Simulation summary

[LDA] PbTe₂ in I4/mcm, [110], [001] shear strain component = +6.75%: DOS within ~0.2 eV of E_F = 0.154 states/eV per atom, strain energy = 9.711 meV per atom, shear stress component = 1.532 GPa